Compound, Space group, Case, Theory, Mean lattice constant a (of the host's cell) [Å]
W, "Im-3m, cubic", "ordered alloy with lanthanum at a site fraction x = 1/16 on the tungsten sublattice, W15La (Pm-3m), neutral cell", PBEsol, 3.184
InP, "F-43m, cubic", "ordered alloy with tellurium at a site fraction x = 1/8 on the phosphorus sublattice, neutral In8P7Te supercell, space group F-43m", RPBE, 6.151